SiO2(101) (α-cristobalite, 4.9 single silanols/nm²), band of the Hf-H stretch of HfH bonded to two Cl and two O (one mode per cell) at the reacting site after the step O-HfCl3* + H2 → O-HfHCl2* + HCl (earlier: HfCl4 binds at O-H and loses Cl as HCl), 1.6 nm² per periodic cell
functional: DFT-PBEsol
remark: not checked against measurements; the product may have lower forms
infrared intensity (per cell, field normal to the surface): 9.2 km/mol

H/Si(100)-(2×1) at 1 ML coverage (one H on each dimerized Si), band of the N-C stretch of CH2 bonded to C and N (mixed with the C-C stretch of CH3 bonded to C; the lower in wavenumber of 2 such; one mode per cell) at the reacting site after the step Si-H* + Hf(NEtMe)4 → Si-Hf(NEtMe)3* + HNEtMe, 1.2 nm² per periodic cell
functional: DFT-PBEsol
remark: not checked against measurements; the product may have lower forms; rough, from few k-points
infrared intensity (per cell, summed over both in-plane directions): 53 km/mol

β-Si3N4(0001) with 6.0 NH2 and 6.0 NH per nm², band of the bend of NH bonded to two B and Si (mixed with the bend of NH bonded to two Si; the lower in wavenumber of 2 such; one mode per cell) at the reacting site after the step N-H* + B2H6 → N-B2H5* + H2, 1.5 nm² cell
functional: DFT-PBEsol
remark: not checked against measurements; the product may have lower forms
infrared intensity (per cell, field normal to the surface): 0.7 km/mol

InGaZnO4 (amorphous, surface OH: 6.9 nm⁻²), band of the antisymmetric deformation of CH3 bonded to Ga (2 modes per cell) at the reacting site after the step O-GaMe2* + H2O → O-GaMe(OH)* + CH4 (earlier: GaMe3 binds at O-H and loses Me as CH4), 1.2 nm² per periodic cell
functional: DFT-PBEsol
remark: not checked against measurements; one small patch, and a learned potential made the glass; the product may have lower forms
infrared intensity (per cell, field normal to the surface): 0.2 km/mol

Ru(0001) with no preadsorbed species, band of the in-plane vibration of H bonded to three Ru (the higher in wavenumber of 2 such; one mode per cell) at the reacting site after the step aniline → NHPh* + H* (aniline dissociates at a bond to H), 1.0 nm² per periodic cell
functional: rev-vdW-DF2
remark: not checked against measurements; the product may have lower forms
infrared intensity (per cell, field normal to the surface): 1.0 km/mol

clean (2 × 1) Ge(001) surface, band of the symmetric C-H stretch of CH3 bonded to Si (one mode per cell) at the reacting site after the step SiH3CH3(g) → SiH2CH3* + H* (at the two atoms of one dimer (bare Ge and bare Ge)), 2.6 nm² per periodic cell
functional: DFT-PBEsol
remark: not checked against measurements; the product may have lower forms
infrared intensity (per cell, field normal to the surface): 0.0 km/mol

bare Mo(110), band of the scissor of CH2 bonded to C and S (one mode per cell) at the reacting site after the step EtSH → SEt* + H* (EtSH dissociates at a bond to H), 1.1 nm² cell
functional: rev-vdW-DF2
remark: not checked against measurements; the product may have lower forms
infrared intensity (per cell, field normal to the surface): 0.5 km/mol

hydroxylated m-HfO2(-111) with 2.3 terminal and 2.3 bridging OH groups per nm², band of the bend of OH bonded to two Hf (the 4th highest in wavenumber of 4 such; one mode per cell) at the reacting site after the step O-H* + SiCl4 → O-SiCl3* + HCl, 1.3 nm² per periodic cell
functional: r2SCAN+rVV10
remark: not checked against measurements; the product may have lower forms
infrared intensity (per cell, field normal to the surface): 11 km/mol

Ir(111) with no preadsorbed species, band of the symmetric C-H stretch of CH3 bonded to Si (3 modes per cell) at the reacting site after the step SiHMe3 → SiMe3* + H*, 1.0 nm² per periodic cell
functional: r2SCAN+rVV10
remark: not checked against measurements; the product may have lower forms
infrared intensity (per cell, field normal to the surface): 0.7 km/mol